Computed values

- PtNi3Al4 (I4/mmm), neutral Ni vacancy (next to 8 Al, 5 Ni and 1 Pt), 32-atom cell: HSE06 hybrid DFT density of states within about 0.4 eV of the Fermi energy 0.306 states/eV per atom
- Sc2Pd2Sn (R-3m), neutral Sn vacancy, 35-atom cell: SCAN+rVV10 density of states within about 0.4 eV of the Fermi energy 0.373 states/eV per atom
- TaMo3Se6Te2 (#156), Sb at the Mo position (site 2 of 3), substitution level 1/9: BEEF-vdW density of states within about 0.4 eV of the Fermi energy 0.339 states/eV per atom, spin polarisation of the electronic states near the Fermi level -0.94 %, maximum spin magnetic moment on a single atom 0.161 Bohr magnetons
- La2RuIr3 (P63/mmc), In substituting for Ir, 16.7% In: r2SCAN meta-GGA density of states within about 0.4 eV of the Fermi energy 0.743 states/eV per atom
- CaNi3Al2 (#191), Zr at the Ca position, substitution level 1/6: HSE06 hybrid DFT density of states within about 0.4 eV of the Fermi energy 0.344 states/eV per atom
- BaZnGa (#62), neutral Ga-on-Zn antisite defect, 24-atom supercell: HSE06 hybrid DFT density of states within about 0.4 eV of the Fermi energy 0.538 states/eV per atom
- Ti7Bi (I4/mmm), neutral Ti vacancy (next to 2 Bi and 10 Ti), 32-atom cell: DFT (PBEsol) density of states within about 0.4 eV of the Fermi energy 1.371 states/eV per atom
- Sn4Si3C (Cm): r2SCAN meta-GGA density of states within about 0.4 eV of the Fermi energy 0.107 states/eV per atom
- TaNb4Ti2C7 (#166), N at the C position (next to 6 Ti), 14.3% N-doped: HLE17 density of states within about 0.4 eV of the Fermi energy 0.398 states/eV per atom
- Ag8Sn (I4/mmm): DFT (PBEsol) (remark: doubtful) density of states within about 0.4 eV of the Fermi energy 0.264 states/eV per atom
- TaW3Mo4 (#47), Re at the W position (site 2 of 2), substitution level 1/12: HSE06 hybrid DFT density of states within about 0.4 eV of the Fermi energy 0.362 states/eV per atom
- Ca4Au3Bi (#166): r2SCAN meta-GGA density of states within about 0.4 eV of the Fermi energy 0.455 states/eV per atom, Hill shear modulus 19.88 GPa, Young's modulus (Voigt–Reuss–Hill average) 51.42 GPa, second-order elastic constant C11 82.11 GPa, second-order elastic constant C12 38.73 GPa, second-order elastic constant C13 29.14 GPa
- Hf3Zr3CoSb2 (#189): HSE06 hybrid DFT density of states within about 0.4 eV of the Fermi energy 0.525 states/eV per atom, Hill shear modulus 82.81 GPa, Young's modulus (Voigt–Reuss–Hill average) 205.2 GPa, second-order elastic constant C11 235.3 GPa, second-order elastic constant C12 86.01 GPa, second-order elastic constant C13 80.72 GPa
- Fe3Co2Pd4Ni3 (#25), neutral Pd-on-Co antisite defect (next to 2 Co, 4 Fe and 6 Pd), 48-atom supercell: DFT (PBEsol) density of states within about 0.4 eV of the Fermi energy 0.795 states/eV per atom, spin polarisation of the electronic states near the Fermi level -55.55 %, net spin magnetization integrated over the cell 60.87 Bohr magnetons, maximum spin magnetic moment on a single atom 3.077 Bohr magnetons
- Ti5VC3 (#65), neutral Ti vacancy defect (site 3 of 4), 36-atom supercell: vdW-DF2 density of states within about 0.4 eV of the Fermi energy 0.779 states/eV per atom
- SrPt6Ga4 (P-6m2): rVV10 density of states within about 0.4 eV of the Fermi energy 0.366 states/eV per atom
- TiIrCo6 (#123), Pt at the Ir position, substitution level 1/4: r2SCAN meta-GGA (remark: doubtful) density of states within about 0.4 eV of the Fermi energy 0.859 states/eV per atom, spin polarisation of the electronic states near the Fermi level -60.46 %, net spin magnetization integrated over the cell 38.9 Bohr magnetons, maximum spin magnetic moment on a single atom 1.885 Bohr magnetons
- CoCu (P3m1), Fe substituting for Co (site 5 of 7), 4.76% Fe: r2SCAN meta-GGA density of states within about 0.4 eV of the Fermi energy 0.571 states/eV per atom, spin polarisation of the electronic states near the Fermi level -51.77 %, net spin magnetization integrated over the cell 38.02 Bohr magnetons, maximum spin magnetic moment on a single atom 2.827 Bohr magnetons
- Ta6FeRu (#12): DFT-LDA density of states within about 0.4 eV of the Fermi energy 0.736 states/eV per atom
- Y2ZnAl (#123), neutral H interstitial, 32-atom supercell: vdW-DF2 density of states within about 0.4 eV of the Fermi energy 0.622 states/eV per atom
- SrAgSi (#194): r2SCAN+SOC density of states within about 0.4 eV of the Fermi energy 0.679 states/eV per atom
- Ga5AlSn (#123), neutral H interstitial, 28-atom supercell: HISS density of states within about 0.4 eV of the Fermi energy 0.300 states/eV per atom
- W2Ru5Co (Amm2), neutral O interstitial, 32-atom cell: HSE06 hybrid DFT density of states within about 0.4 eV of the Fermi energy 0.566 states/eV per atom
- MoCo3 (I4/mmm): DFT (PBEsol) density of states within about 0.4 eV of the Fermi energy 1.139 states/eV per atom, spin polarisation of the electronic states near the Fermi level -15.76 %, maximum spin magnetic moment on a single atom 0.958 Bohr magnetons